CaBr2Cl2 [P-1] by optB88-vdW -> atomic volume 28.7 Å^3/atom
Ga₃AlP₄ [Amm2] by DFT-r2SCAN -> atomic volume 21.4 Å^3/atom